Calculated properties

## strontium hafnium oxide Sr₄Hf₃O₁₀ [I4/mmm], (110) plane strained biaxially by -0.5%
DFT (PBEsol) results
theoretical Eg (direct): 3.797 eV